DFT results

InB4NAs4 (No. 160), +2.4% biaxial strain in the (10-10) plane, other dimensions held by TPSS (remark: doubtful: the gap is so narrow that the bands may be crossed or inverted) → calculated band gap 0.03 eV